DFT results

Within PBE+D3(BJ), Br replacing Se in 2H-WSSe (sublattice concentration 1/8) is found to have a unit-cell parameter a of 3.206 Å, an average distance from the dopant site to its 3 nearest neighbors of 2.633 Å and an atomic volume change ΔΩ/Ω$_0$ of 0.076 %. In experiments on FeB (Pnma), the saturation moment per atom is 0.56 μB (FeB type, bulk magnetic measurements). B27 FeB was studied in DFT (LDA), where its net spin moment equals 0.59 μB per atom. a (100)-oriented tetragonal Mg1 Nb1 O6 Ta1 surface [P$\bar{4}$2$_1$m] (film 7.1 angstroms in thickness) was studied in DFT-PBEsol, where its ionization potential (IP) equals 7.93 eV. Within DFT-PBE, rhombohedral Al1 Ga1 N1 P1 [R3m] is found to have an average DOS within approximately ±0.2 eV of the Fermi level of 0.152 states/eV per atom and an average v$_F$ of 5.315 10⁵ m/s. Within DFT (LDA), the (010) surface of Co3NiSi2 [P21/m] (5.5 Å film) is found to have a specific surface energy of 2.81 J/m2. Within DFT-PBEsol, monoclinic Ge1 Si1 Ti1 [P2/c] is found to have a unit-cell parameter a of 6.007 Å, a length of lattice vector b of 4.873 Å and a length of lattice vector c of 6.001 Å. Within PBE+D3(BJ), P replacing Se (next to 1 In and 2 Sb) in triclinic In1 Sb3 Se2 Te4 [P1] (sublattice concentration 1/6) is found to have a unit-cell parameter a of 4.150 Å, a length of lattice vector b of 7.237 Å, a length of lattice vector c of 9.998 Å, an average distance from the dopant site to its 3 nearest neighbors of 2.630 Å and an atomic volume change ΔΩ/Ω$_0$ of -1.494 %. Within DFT-r2SCAN, neutral antisite Ti on the Nb sublattice in orthorhombic Nb1 O4 Ti1 [Pmma] (vs. pure elements, 24 atoms/cell) is found to have a defect formation energy of -2.24 eV.